DFT results

| Crystal | Space group | Theory | Density of states within about 0.2 eV of the Fermi energy [states/eV per atom] |
|---|---|---|---|
| monoclinic CNNb₂Ta₂ | Pm | HSE | 0.327 |